Simulation summary

compound & symmetry & case & functional & remark & result \\
\hline
EuCo$_2$C$_2$ & I4/mcm, #140 & - & PBE+U & - & net moment 1.41 μB/atom \\
Y$_2$MnSe$_4$ & Fd$\bar{3}$m, #227 & - & PBE & - & volume 27.9 Å³/atom \\
YNi2Ge2 & I4/mmm & - & PBEsol & - & density of states within about 0.2 eV of the Fermi level 0.650 states/eV per atom; Drude plasma energy (mean over directions) 4.826 eV; Drude plasma energy (in the basal plane) 4.356 eV; Drude plasma energy (along c) 5.649 eV; resistivity times mean free path, ρλ (mean over directions) 11.01 10⁻¹⁶ Ω m²; resistivity times mean free path, ρλ (in the basal plane) 12.16 10⁻¹⁶ Ω m² \\
TaSSe & - & sheet & r2SCAN & - & density of states within about 0.2 eV of the Fermi level 0.774 states/eV per atom \\
Bi2O2Te & I4/mmm & on the lattice of Bi2O2Se & PBEsol & - & elastic constant C44 58.37 GPa \\
HgZn$_2$Se$_3$ & Immm, #71 & 2.5 GPa & PBE & - & density of states within about 0.2 eV of the Fermi level 0.363 states/eV per atom \\
SrHCl & P63/mmc & - & PET-OMAD-S (machine-learned potential) & - & shear modulus (Hill average) 32.28 GPa; Young's modulus (Hill average) 76.79 GPa; elastic constant C11 98.36 GPa; elastic constant C12 41.35 GPa; elastic constant C13 3.16 GPa; elastic constant C33 87.00 GPa \\
Ba4EuGa5Pb & Amm2 & - & PBE+U & - & energy of formation -0.50 eV/atom \\
Ga$_2$PAs & Pm, #6 & (010) plane strained biaxially by -1.2% & SevenNet-l3i5 (machine-learned potential) & - & volume 21.8 Å³/atom \\
Al4S2SeTe & #156 & uniaxial strain ∥ [11-20]: +1% & PBE+D3(BJ) & - & mean electron mass 0.63 m_e \\
In$_2$Ga$_4$As$_5$Sb & P3m1, #156 & ε_[11$\bar{2}$0] = +1%, uniaxial & HSE06 & doubtful: the step to a band edge, which was taken from another method's bands, may not hold here & computed band gap 0.00 eV \\
Ca2HfRuO6 & C2/m & - & MACE-MPA-0 (machine-learned potential) & - & lowest optical phonon at the zone centre (negative if imaginary) 98.54 cm⁻¹ \\
TlBiOSe & P4/mmm, #123 & - & SevenNet-l3i5 (machine-learned potential) & without LO-TO splitting & top optical phonon 206 cm-1 \\
SnGeTe$_2$ & - & sheet & HSE06 & - & computed band gap 0.95 eV \\
Sr$_6$Y$_2$Fe$_4$O$_{15}$ & C2, #5 & - & PBE+U & - & net moment 0.00 μB/atom \\
MgPtO2 & R-3m & - & r2SCAN & - & computed band gap 0.00 eV \\